Calculated properties

formula & symmetry & functional & result & observed \\
\hline
TiCo₄Al & F4̄3m, No. 216 & r2SCAN & volume-specific absorption cross-section σ_abs/V of a small sphere in H₂O (400–700 nm) 12 μm²/μm³; volume-specific absorption cross-section σ_abs/V of a small sphere in H₂O (700–1350 nm) 3.9 μm²/μm³ & - \\
Cs₂MgZnCl₆ & R3̄m, No. 166 & r2SCAN+rVV10 shifted to the HSE06 gap & ordinary refractive index at 589 nm 1.77; n (E ∥ c, λ = 589 nm) 1.78 & - \\
CaLaZn₂ & Fm3̄m, No. 225 & r2SCAN & La 5d electron count per atom (filled states) 3.2; mean energy of the filled lanthanum 5d states measured from the Fermi level -1.59 eV; La 4f electron count per atom (filled states) 0.2; mean energy of the filled lanthanum 4f states measured from the Fermi level -0.77 eV; Zn 3d electron count per atom (filled states) 10; mean energy of the filled zinc 3d states measured from the Fermi level -7.18 eV & - \\
Pr₃Tl & Pm3̄m, No. 221 & r2SCAN & CIE L* 83; CIE a* -2; CIE 1976 b* coordinate 11; chroma in the CIE L*a*b* colour space 12 & - \\
CaYNi4In2 & Pmm2 & r2SCAN & free-carrier plasma frequency 3.72 eV; rms electron group velocity at EF 3.71 ×10⁵ m/s; λ × ρ0 14.6 ×10⁻¹⁶ Ω m²; lowest Drude plasma frequency 3.61 eV; largest intraband plasma frequency 3.81 eV; product of resistivity and electron mean free path along the most favourable axis 13.3 ×10⁻¹⁶ Ω m² & - \\
Rb2CoRh2S4 & Fmmm & HSE06 & theoretical band gap 1.14 eV & - \\
CaAuIn & Pnma & r2SCAN & CIE L* 80; CIE a* -3; CIE 1976 b* coordinate -3; chroma in the CIE L*a*b* colour space 5 & - \\
Re₃Pd & P6₃/mmc, No. 194 & r2SCAN & V/N 14.6 Å^3/atom & - \\
tricalcium divanadate & C2/m, No. 12 & r2SCAN & electron effective mass at 9° from the normal to the bc plane 2.0 mₑ; electron effective mass me* at 9° from c 2.7 mₑ; electron mass parallel to the b-axis 3.0 mₑ & - \\
Sr₃IrGa₃ & C2/m, No. 12 & r2SCAN & average QTAIM atomic volume of Sr 21.8 Å³; average QTAIM atomic volume of Ir 31.1 Å³; average QTAIM atomic volume of Ga 31.1 Å³ & - \\
CuAg2Zn9 & P-1 & r2SCAN & Cu 3d partial density of states at the Fermi level per eV per Cu atom 0.052; Ag 4d partial density of states at the Fermi level per eV per Ag atom 0.029; Zn 3d partial density of states at the Fermi level per eV per Zn atom 0.005 & - \\
Hg₃GeSe₂F₆ & P3̄m1, No. 164 & r2SCAN+rVV10 & in-plane (ab) hole effective mass 2.4 mₑ; hole effective mass along c 3.0 mₑ & - \\
claudetite II (arsenious oxide) & P2₁/c, No. 14 & r2SCAN+rVV10 shifted to the HSE06 gap & n∞ 1.92; high-frequency dielectric constant ε∞ 3.69; real refractive index (589 nm) 1.97; long-wavelength Δn 0.113; birefringence at 589 nm 0.128; Abbe no. 29 & refractive index = 1.92 (claudetite, at 589 nm, anisotropic crystal), size of the birefringence = 0.14 (claudetite, greatest minus least index) \\
Fr₅AmO₆ & C2/m, No. 12 & r2SCAN & average QTAIM charge of Fr 0.84 e; average QTAIM charge of Am 2.54 e; average QTAIM charge of O -1.12 e & - \\
Ba₂Al₃Si₂ & C2/m, No. 12 & r2SCAN & free-carrier plasma frequency 2.93 eV; rms electron group velocity at EF 4.95 ×10⁵ m/s; λ × ρ0 30.5 ×10⁻¹⁶ Ω m²; lowest Drude plasma frequency 2.28 eV; largest intraband plasma frequency 3.88 eV; product of resistivity and electron mean free path along the most favourable axis 18.5 ×10⁻¹⁶ Ω m² & - \\
palladium monoselenide & P4₂/m, No. 84 & HSE06 + spin-orbit coupling & conduction-band effective mass along the lightest axis 0.32 mₑ; largest principal electron effective mass 0.57 mₑ; density of states effective mass for electrons 0.38 mₑ; Nc at room temperature 5.9e+18 cm^-3; hole effective mass mh* 1.1 mₑ; smallest principal hole effective mass 1.0 mₑ & - \\